Task: estimate the LDA result for wurtzite CdS (remark: doubtful).
Answer: static k value 9.6
In the lab, CdS (P63mc) shows a static permittivity of 8.7 (300 K).

Task: estimate the PET-OMat-S (machine-learned potential) result for Co4B3 in C2/c (+1% uniaxial strain along [001]).
Answer: ΔE vs. the undeformed cell 0.684 meV/atom and uniaxial normal stress (compression negative) 2.616 GPa

Task: estimate the GGA-PBEsol result for Pb3ZrTi2O9 in Pm (+2.4% biaxial strain in the (001) plane) (remark: doubtful).
Answer: electron effective mass m* 1.01 m0

Task: estimate the GGA-PBE result for cubic Ti2Ni21C6 in No. 225.
Answer: a-axis length 10.38 Å

Q: What does PBE+D3 give for 4H-SiC (+1.6% uniaxial strain along [1-100])?
A: The calculated minimum direct energy gap is 3.354 eV.
Measurements on unstrained SiC (3C, F-43m) find a smallest direct gap of 6.0 eV (298 K).

Q: What does r²SCAN give for tetragonal Pb3Ti2SnO9 in No. 99 (+1.5% biaxial strain in the (001) plane, other dimensions held)?
A: The calculated band gap is 2.01 eV.

Q: What does LDA give for tetragonal KZn2Al2 in No. 139?
A: The minimum optical phonon frequency ω_min at the Γ point (imaginary modes negative) is 39.63 1/cm.

Task: estimate the revPBE result for trigonal Sn3Ge4C in No. 156.
Answer: calculated band gap 0.00 eV